Crystal; Space group; System; Method; Result
InGaAlSb3; Imm2; -; vdW-DF-cx; lowest q = 0 optical phonon frequency ν_opt (minus sign if imaginary) 37.40 cm⁻¹
Ge2As2Te5; P-3m1; +0.5% uniaxial strain along [11-20]; LDA; "energy relative to the unstrained structure 0.158 meV/atom; uniaxial normal stress (compression negative) 0.397 GPa"